Simulation summary

formula; space group; case; functional; result
CrMn2Si; No. 123; Mn_Cr× center, 32-atom supercell; DFT-PBEsol; "N(E) within ~0.4 eV of EF 0.786 states/eV per atom; spin polarisation in the vicinity of the Fermi level 3.14 %; M_tot per cell 1.64 μ_B; largest local magnetic moment (spin contribution) 1.525 μ_B"
Sr2Au3AgAl4; No. 21; -; DFT-PBEsol; N(E) within ~0.4 eV of EF 0.474 states/eV per atom